DFT results

According to ωB97M-V//r2SCAN+rVV10, the etch step *Ga + *OH + HCl(g) → *Ga-Cl + H2O(g) (HCl turning OH into H2O) on GaN(0001), with OH on three in four of the top Ga atoms and H2O on the rest (1.05 nm² cell) (remark: not checked against measurements; a higher saddle may lie on the way; other bonds change too; the polar slab has an unscreened field; the saddle covers only a later part of the step; the saddle may be that of another motion; the surface is metastable, as it has a lower form) has a ΔE‡ relative to the initial state of 0.05 eV and a relative energy of the transition state, with the separated reactants as zero of -0.37 eV.

According to a collision-limit estimate on r2SCAN-D4//PBE0-D3(BJ), the gas-phase reaction ZnMe(NCO) → ZnMe + NCO (remark: not checked against measurements) has a log10(k∞,max/s⁻¹) at 200 °C of -30.1, a log10(k∞,max/s⁻¹) at 300 °C of -21.7 and a log10(k∞,max/s⁻¹) at 400 °C of -15.9.

At the ωB97M-V//PBE0-D3(BJ) level, gaseous As(OH) shows a multiplicity of the most stable spin state of 3.

At the DFT (r2SCAN) level, a Hg-on-Ga substitution (HgGa) in ZnGaInO₄ (space group #10) (ordered cation arrangement, most stable geometry at each charge q) (remark: not checked against measurements) shows a relaxation volume ΔV_rel of the 0 charge state of 11.6 Å³.

According to PBEsol (partly with r2SCAN force constants) + T-matrix and Boltzmann transport, a Cr-on-Ga substitution (CrGa) in monoclinic Ga₂O₃ (Ga(oct) site, charge-neutral, spin S = 3/2, N_def = 1×10²⁶ m⁻³) (remark: the same calculation in r2SCAN missed its lab check; leaves out scattering by the defect's spin or reorientation) has an average phonon-defect scattering rate at 1.5 THz of 0.20 ns⁻¹, an average phonon-defect scattering rate at 2 THz of 0.87 ns⁻¹, an average phonon-defect scattering rate at 3 THz of 3.5 ns⁻¹, an average phonon-defect scattering rate at 4 THz of 18 ns⁻¹ and an average phonon-defect scattering rate at 6 THz of 35 ns⁻¹.

At the harmonic transition-state theory on r2SCAN+rVV10//rev-vdW-DF2 level, Al(CH₃)₃I(ads) → Al(CH₃)₃(ads) + I(ads) on Al-terminated Al₃Ti(110) (remark: the same calculation in rev-vdW-DF2 missed its lab check on barriers; only an estimate, as no saddle converged) shows a log10 of the forward rate constant in s⁻¹ at 200 °C of 11.7, a log10 of the forward rate constant in s⁻¹ at 300 °C of 12.0, a log10 of the forward rate constant in s⁻¹ at 400 °C of 12.3 and a log10 k_b (s⁻¹ per site, unit coverages) at 300 °C of 8.2.

According to DFT (LDA), wurtzite BeO with Mg on 4.17% of the cation sites (stress-free, one quasi-random Be46Mg2O48 cell) (remark: not checked against measurements) has a unit-cell dimension a of 2.690 Å and a unit-cell parameter c of 4.358 Å.

At the transition-state theory on HSE06-D3(BJ)//r2SCAN+rVV10 level, the reaction Ru(EtCp)* + H2 → RuH* + EtCpH on methylated amorphous SiO2 (a model of SiOCH), with 2.8 Si-CH3 and 1.4 OH per nm², carrying the product of O-H* + Ru(EtCp)2 → O-Ru(EtCp)* + EtCpH (1.45 nm² cell, gas at 10 Pa) (remark: not checked against measurements; a lower path may exist; a spin crossing wasn't calculated; one patch of a glass that a learned potential made; the precursor's own reaction is doubtful; the product can fall back, so it assumes a further step that takes 1 s; the slab may have a lower form) shows a log₁₀ of the net reaction rate per surface site (s⁻¹) at 150 °C, side reactions ignored of -26.3, a log₁₀ of the net reaction rate per surface site (s⁻¹) at 250 °C, side reactions ignored of -20.6, a log₁₀ of the net reaction rate per surface site (s⁻¹) at 350 °C, side reactions ignored of -15.9 and a log₁₀ of the net reaction rate per surface site (s⁻¹) at 450 °C, side reactions ignored of -12.5.